Computed values

Crystal, Functional, "Adsorption energy of whole H2 by a learned potential, which relaxed the structures [eV]"
(110) beta-Ta3Ge surface, PET-MAD, -0.41